DFT results

| Compound | Space group | Case | Theory | Remark | Result |
|---|---|---|---|---|---|
| zinc-blende boron nitride | - | nearest-neighbor C_B–Mg_B pair, most favourable atomic arrangement for each defect charge | r²SCAN | not checked against measurements | relaxation volume of the defect with charge 0 8.7 Å^3; lower bound over defect orientations of the formation energy change per unit tensile biaxial strain in the (001) plane, defect charge 0 -361 meV/%; upper bound over defect orientations of the formation energy change per unit tensile biaxial strain in the (001) plane, defect charge 0 -321 meV/%; strain sensitivity of the defect formation energy under [110] uniaxial tensile stress, signed minimum over orientations (q = 0) -198 meV/%; strain sensitivity of the defect formation energy under [110] uniaxial tensile stress, signed maximum over orientations (q = 0) -156 meV/% |
| zinc-blende gallium(III) arsenide | F4̄3m, no. 216 | Wᵢ, charge +1, spin 1/2, about C3v symmetry, nucleus: As with 4 Ga at 2.37 to 2.46 Å, 5.11 Å from the atom with the most spin | PBEsol on HSE06 geometries | - | ⁷⁵As nuclear quadrupole coupling constant 46.6 MHz; net unpaired spin inside the atomic Voronoi polyhedron 0.039 electrons |
| reaction MoI₄* + Si* → MoI₃* + SiI* on Si-terminated Mo₃Si(110) precovered with 17.7 Si per nm² | - | supercell area of 1.35 nm² | rev-vdW-DF2 | this method missed its lab check on clean surfaces' barriers; the surface itself rearranges; the search may have missed a lower arrangement of the layer; the path may rise further; only an estimate, as no saddle converged | E_a relative to separately adsorbed reactants 0.63 eV; reverse barrier height, E_b,rev, from products at infinite separation on the surface 1.84 eV |
| reaction Cu(cyclo[CCHCHCHCH])(P(CH3)3)* → Cu(P(CH3)3)* + cyclo[CCHCHCHCH]* on Al-terminated θ-CuAl2(001) | - | - | r2SCAN+rVV10//rev-vdW-DF2 | this method puts whole depositions too far uphill | reaction energy with each species adsorbed separately -0.88 eV |